We ran r²SCAN on V12Pt3Al (Pmmm, orthorhombic) and found that its states at Fermi level with spin-orbit coupling is 0.97 per eV per atom and its cohesive energy with spin-orbit coupling is 5.11 eV/atom.

We ran r²SCAN on Pr2Zn5Sn (Cmcm, orthorhombic) and found that its states at Fermi level with spin-orbit coupling is 0.41 per eV per atom.

When Ta5Fe4P4 (I4/m, tetragonal) is calculated with r²SCAN, the states at Fermi level with spin-orbit coupling is 0.48 per eV per atom and the cohesive energy with spin-orbit coupling is 6.02 eV/atom.

We ran r2SCAN+rVV10 on Zr2SbSe6 (C2/m, monoclinic) and found that its states at Fermi level with spin-orbit coupling is 0.25 per eV per atom.